Calculated properties

| compound | symmetry | system | theory | mean NN distance [Å] | vertical distance between the film's topmost and bottommost nuclei [Å] | shortest interatomic distance [Å] |
|---|---|---|---|---|---|---|
| HgGeSb2 | R3m, no. 160 | (11-20) face, 4.5 Å film | GGA-PBEsol | 2.608 | 3.408 | 2.551 |
| orthorhombic-II HfO2 | - | (001) face, 13.0 Å film | r²SCAN | 2.060 | 12.99 | 1.973 |